Formula  Space group  Theory  Result
L21 ScCu2In  -  r2SCAN  magnetic moment 0.0 μB per atom
YPt3S4(211) surface  Pm-3n  r2SCAN+rVV10  work function 5.0 eV
LaOBr  P4/nmm  r2SCAN+rVV10  formation energy -3.3 eV per atom
LaIrGa  Pnma  r2SCAN  density 10.65 g/cm³; energy above competing phases -10 meV/atom; cohesive energy 5.48 eV/atom; states at Fermi level 0.63 per eV per atom
LaNiGe3  I4mm  LDA  density 7.74 g/cm³; states at Fermi level 0.23 per eV per atom
Ca6AlSbO2  P4/mmm  r2SCAN  volume 22 Å³ per atom
Ba2Si5N8  Pmn21  r2SCAN  magnetic moment 0.0 μB per atom
ZrNiGa  P-62m  r2SCAN  volume 16 Å³ per atom